Task: estimate the PET-MAD-S 1.6 (machine-learned potential) result for beta-TaNO (space group P21/c) (+2% biaxial strain in the (001) plane, other dimensions held).
Answer: energy relative to the unstrained cell 17.10 meV/atom and mean in-plane stress, positive in tension 12.38 GPa

Q: What does GGA-PBEsol give for W2Al2S5O3 (space group Imm2)?
A: The formation energy is -1.27 eV per atom.

Task: estimate the r²SCAN result for β1-Ni3Si.
Answer: density of states within about 0.2 eV of the Fermi level 0.548 states/eV per atom and mean Fermi velocity 1.572 10⁵ m/s

Task: estimate the r²SCAN result for MnP-type NiSi (space group Pnma) (+2% uniaxial strain along [100], other dimensions held).
Answer: density of states within about 0.2 eV of the Fermi level 0.240 states/eV per atom, energy relative to the unstrained cell 4.513 meV/atom and uniaxial stress, positive in tension 6.062 GPa

Task: estimate the MACE-MPA-0 (machine-learned potential) result for ScZrTi2Bi2 (space group I4mm) (remark: without LO-TO splitting).
Answer: highest zone-center phonon frequency 223 cm⁻¹

Q: What does GGA-PBEsol give for Sc3YAl8 (space group P3m1, No. 156) (remark: without LO-TO splitting)?
A: The highest zone-center phonon frequency is 445 cm⁻¹.

Q: What does GGA-PBEsol give for GdGaO3 (space group R-3c, No. 167)?
A: The largest spin moment on one atom is 6.858 μB.

Q: What does SevenNet-l3i5 (machine-learned potential) give for HfTaTi4 (space group C2/m, No. 12)?
A: The highest zone-centre vibration of the computed cell is 181.3 cm⁻¹.

Task: estimate the PBEsol+DMFT result for V3Se2 (space group I4/mmm, No. 139).
Answer: largest lasting moment of a d shell in the paramagnet 0.262 μB, largest instantaneous moment of a d shell 1.923 μB and mass enhancement of the quasiparticles 1.320

Task: estimate the RPA@r2SCAN result for LiYSSe (space group R3m).
Answer: formation energy -2.08 eV per atom

Q: What does GGA-PBEsol give for MgZnSi2As4 (space group Pc)?
A: The bulk modulus is 68 GPa.

Task: estimate the GGA-PBEsol result for W2V2Ge3Si5 (space group P4mm, No. 99) (remark: without LO-TO splitting).
Answer: highest zone-center phonon frequency 403 cm⁻¹

Task: estimate the GGA-PBEsol result for TiTaNb2 (space group Fm-3m, No. 225).
Answer: elastic constant C44 23.12 GPa, Poisson's ratio (Hill average) 0.424, longitudinal speed of sound in a polycrystal 4.532 km/s, transverse speed of sound in a polycrystal 1.644 km/s and elastic Debye temperature 215.3 K

Task: estimate the HSE result for Zr4In3 (space group P6/mmm, No. 191).
Answer: theoretical band gap 0.00 eV

Task: estimate the GGA-PBEsol result for YLuNbAsO8 (space group I-4m2).
Answer: static dielectric constant 11.7

Q: What does GGA-PBEsol give for YOsH6 (space group R-3m, No. 166)?
A: The bulk modulus is 81 GPa.

Task: estimate the GGA-PBEsol result for K3NaS4O10 (space group Pm).
Answer: highest zone-centre vibration of the computed cell 1156 cm⁻¹

Q: What does HISS give for Ti8Pb3Ge (space group Imm2, No. 44)?
A: The theoretical band gap is 0.00 eV.

Q: What does HSE give for Zr2AuCu (space group P4/mmm)?
A: The volume is 18.7 Å³ per atom.

Q: What does GGA-PBEsol give for CsSiSe3 (space group P-1, No. 2)?
A: The formation energy is -0.75 eV per atom.

Q: What does GGA-PBEsol give for PtPdCu2 (space group Fm-3m, No. 225)?
A: The bulk modulus is 206 GPa.

Q: What does HSE give for Ta2MoRh (space group P4/mmm, No. 123)?
A: The elastic constant C13 is 162.6 GPa, the elastic constant C33 is 426.6 GPa, the elastic constant C44 is 82.75 GPa, the Poisson's ratio (Hill average) is 0.342, the longitudinal speed of sound in a polycrystal is 5.086 km/s and the transverse speed of sound in a polycrystal is 2.495 km/s.

Q: What does MACE-MPA-0 (machine-learned potential) give for Ca2Co3Ag (space group R-3m) (remark: without LO-TO splitting)?
A: The highest zone-center phonon frequency is 189 cm⁻¹.

Task: estimate the r²SCAN result for Gd2Co2Si3Ge3 (space group C2, No. 5).
Answer: formation energy -0.53 eV per atom